Calculated properties

harmonic transition-state theory on optB88-vdW//rev-vdW-DF2 gives the elementary step CH₂NC* + * → CH₂* + CN* on Mo(110) (remark: the same calculation in rev-vdW-DF2 missed its lab check on barriers) a log10 of the forward rate constant in s⁻¹ (200 °C) of 6.8, a log10 of the forward rate constant in s⁻¹ (300 °C) of 7.9, a log10 of the forward rate constant in s⁻¹ (400 °C) of 8.7 and a log10 of the backward rate constant in s⁻¹ (300 °C, per site at unit coverages) of -4.0. harmonic transition-state theory on r²SCAN+rVV10//rev-vdW-DF2 predicts that the reaction cymene* + O* → cyclo[C(CH(CH3)2)CHCHC(CH2)CHCH]* + OH* on Ru(0001) (cymene: p-cymene) (remark: the same calculation in rev-vdW-DF2 missed its lab check on barriers) has a log10 of the forward rate constant in s⁻¹ (200 °C, per site at unit coverages) of -0.3, a log10 of the forward rate constant in s⁻¹ (300 °C, per site at unit coverages) of 2.1, a log10 of the forward rate constant in s⁻¹ (400 °C, per site at unit coverages) of 3.8 and a log10 of the backward rate constant in s⁻¹ (300 °C, per site at unit coverages) of 3.3. harmonic transition-state theory on optB88-vdW//rev-vdW-DF2 gives the reaction cyclo[CCCH(O)CHCH]* → CCHCHCH(C)O* on Ir(211) (remark: the same calculation in rev-vdW-DF2 missed its lab check on barriers) a log10 of the forward rate constant in s⁻¹ (200 °C) of 4.1, a log10 of the forward rate constant in s⁻¹ (300 °C) of 5.7, a log10 of the forward rate constant in s⁻¹ (400 °C) of 6.8 and a log10 of the backward rate constant in s⁻¹ (300 °C) of 0.5. harmonic transition-state theory on RPBE//rev-vdW-DF2 predicts that the reaction Rh(acac)(CO)2* → Rh(CO)2* + acac* on Rh(111) precovered with 5.1 O per nm² (1.57 nm² cell, acac: acetylacetonate) (remark: the barrier may be too high, as the path starts above the reactants' lowest state; may be too fast, as any rise to the separated fragments isn't counted; the reactant is unbound in this method, so this means little) has a log10 of the forward rate constant in s⁻¹ (200 °C) of 0.7, a log10 of the forward rate constant in s⁻¹ (300 °C) of 3.1 and a log10 of the forward rate constant in s⁻¹ (400 °C) of 4.8.